DFT results

amorphous In-Ga-Zn oxide (In:Ga:Zn = 2:1:2), Zn atom (bonded to 4 O at 1.92 to 2.02 Å), defect-free, quenched sample 1; r2SCAN with semicore states (remark: such values missed their lab check; a learned potential made the glass); nuclear quadrupole coupling constant C_Q of ⁶⁷Zn 23.5 MHz
clean (001)-oriented monoclinic HfO2 surface, surface Hf atom (bonded to 6 O; 0.9 Å below the adsorbate-free surface's top heavy atom) beside reacted HCl (split into Cl (on Hf) and H (on O)), coverage 0.95 × 10¹⁴ cm⁻²; HSE06 ΔSCF on r2SCAN+rVV10 geometries (remark: its lab check passed, but had no case like this; the surface is metastable, as it has a lower form; other products may be lower; less sure for a transition metal in a compound); Hf 4f7/2 chemical shift referenced to the substrate's own Hf 4f7/2 line 0.05 eV
amorphous gallium-zinc oxide (5:1 Ga:Zn), O atom (bonded to 2 Ga and 1 Zn; 2.14 Å from the defect) at an O vacancy (charge +2; the missing O was bonded to 3 Ga; nearest metals Ga at 2.3 Å, Ga at 2.3 Å, Ga at 2.6 Å, Ga at 2.8 Å and Ga at 3.5 Å); HSE06 on r2SCAN geometries (remark: such values missed their lab check; a learned potential made the glass); ¹⁷O quadrupolar coupling constant C_Q 5.00 MHz
SrTiO3 (perovskite, 8 f.u.) with 1 Sc-for-Ti and 1 Nb-for-Ti substitutions, zero-stress geometry with Cm symmetry, lowest-energy atomic arrangement found, axes chosen so that apc ≤ bpc ≤ cpc; LDA (remark: not checked against measurements; functionals give different space groups; the cell is polar, so this may be a frozen ferroelectric's response; omits the quantum motion that keeps real SrTiO3 non-polar; includes local shifts around the defects); polarization P from ionic displacements and formal charges 7.6 μC cm⁻²
BBB on Ni/Si-terminated NiSi(111); optB88-vdW//rev-vdW-DF2 (remark: the same calculation in rev-vdW-DF2 missed its lab check; the surface itself rearranges); E_f (vs. BH3(g), H2(g)) -1.49 eV
Ge–Ge oxidation in GeHF2–GeH3 (Ge cluster model) by CH3CO3H(aq), 3 extra explicit H2O, [etchant] = 1 M, multistep oxidation pathway; ωB97M-V/SMD//B3LYP-D4 (remark: this method missed its lab check; ωB97M-V's barriers for Ge and SiGe are far above those from measured etch rates); gas-phase electronic contribution to the activation free energy at 25 °C 56.1 kJ/mol; continuum solvation contribution to the Gibbs energy of activation at 25 °C -0.1 kJ/mol; zero-point correction to the Gibbs free energy barrier at 25 °C 3.2 kJ/mol; thermal enthalpy contribution to the Gibbs free energy of activation at 25 °C -0.9 kJ/mol; entropic contribution (−TΔS‡) to the Gibbs free energy of activation at 25 °C 57.3 kJ/mol
amorphous Al2O3 on amorphous InGa3Zn2O8, Al atom (bonded to 4 O at 1.81 to 2.23 Å; 1.6 Å from the defect's centre; 3.7 Å into the amorphous Al2O3 from the interface) at an O vacancy (charge 0; 5.2 Å into the amorphous Al2O3 from the interface) in a stack; PBEsol ΔSCF on HSE06 geometries (remark: atoms' shifts narrowly missed their lab check; one small model of the interface; the frozen core made Al's shifts 12% off in test molecules); EB(Al 2p, with defect) − EB(Al 2p, same atom without defect) -0.93 eV; Al 2p initial-state shift referenced to the same atom without the defect -0.18 eV; Al 2p chemical shift due to final-state effects, relative to the same atom in the defect-free system -0.75 eV
clean Si0.75Ge0.25(001)-2×1, band of the Si-Si stretch of SiH2 bonded to Si (one mode per cell) at the reacting site after the step Si2H6(g) → Si2H5* + H* (at the two atoms of one dimer (bare Si and bare Si)), cell area 2.4 nm²; PBEsol (remark: not checked against measurements; the product may have lower forms); out-of-plane IR intensity per cell 0.8 km/mol